Crystal & Case & Method & Remark & Log10 of the rate constant of molecular desorption in s⁻¹ (250 °C) \\
\hline
amorphous SiO2 with 4.1 OH/nm² & MoO2Cl2 adsorbed on a full inhibitor layer of butanoic acid (bound by nPrCOOH + OH* → C4H7O2* + H2O; 3.4 per nm²), less one molecule per cell,, slab cell with a surface area of 1.45 nm² & transition-state theory on rev-vdW-DF2//r2SCAN+rVV10 & not checked against measurements; one patch of a glass that a learned potential made; the slab has a lower form; with estimated vibrations & 11.9 \\